Computed values

Crystal	Space group	Case	Theory	Remark	Formation energy per atom [eV per atom]
tetragonal Br2 Cs2 O1 Rb2	#139	-	DFT-PBEsol	-	-1.54
Cr3Ge	Pm-3n	-	DFT-PBEsol	-	-0.17
orthorhombic As1 C4 Cd2 P1 Ta8	#44	-	optPBE-vdW	doubtful: it includes the strain energy of another functional's geometry	-0.51
Hf4VS8Se2	Cm	sheet, 1 layer	r2SCAN+D3(BJ)	-	-1.55
tetragonal Hg1 In1 Pd10 Se2	#139	-	DFT-PBEsol	-	-0.31
IrNiCu5	Cm	-	DFT-PBEsol	-	0.08
tetragonal Ag1 B1 Rh4 Sc2 Zn1	#107	-	MACE-MPA-0 (machine-learned potential)	-	-0.64
monoclinic Bi5 S2 Sb1 Te7	#8	freestanding sheet, 1 layer thick	MACE-MPA-0+D3(BJ) (machine-learned potential)	-	-0.17
tetragonal Hg4 S5 Zn1	#119	-	DFT (LDA)	doubtful: it includes the strain energy of another functional's geometry	-0.38
ScCoTiSi2	C2/m	-	r2SCAN+rVV10	-	-0.79
monoclinic In1 Mg3 Zn1	#12	-	PBEsol+D3(BJ)	doubtful: it includes the strain energy of another functional's geometry	-0.07
tetragonal Cs2 F2 I4 Ru1	#139	-	DFT-HSE06	-	-1.46
monoclinic Al1 As2 Ga5 P4	#8	-	r2SCAN+D3(BJ)-ATM	doubtful: it includes the strain energy of another functional's geometry	-0.52
trigonal Cd3 Mg1 Se3 Te1	#156	-	MACE-MPA-0 (machine-learned potential)	-	-0.73
monoclinic Cd5 Hg1 Te6	#5	-	r2SCAN+D3(BJ)	doubtful: it includes the strain energy of another functional's geometry	-0.46
K2SCl6	Fm-3m	-	PET-MAD-S 1.6+D3(BJ) (machine-learned potential)	-	-1.28
Hf3Ti4N7	R3m	-	DFT-HSE06	-	-1.77
rhombohedral Fe3 Ga2	#166	-	OFR2	doubtful: it includes the strain energy of another functional's geometry	-0.10
LaPdSiGe	Amm2	-	r2SCAN+SOC	doubtful: it includes the strain energy of another functional's geometry	-0.89
Co2Pt2NiAl5	Amm2	-	SevenNet-0 (machine-learned potential)	doubtful: it relaxed to a cell whose proportions differ from the given one's by over 8%	-0.77
stibnite Sb2S3	-	freestanding sheet, 1 layer thick	r2SCAN+D3(BJ)	-	-0.25
Ca4Cu	P-421c	-	SevenNet-l3i5 (machine-learned potential)	-	-0.01
tetragonal Fe2 Mg1 Pd12 Zn1	#139	-	DFT-PBEsol	-	-0.24
rhombohedral C3 Mo4	#160	-	SevenNet-0 (machine-learned potential)	-	-0.06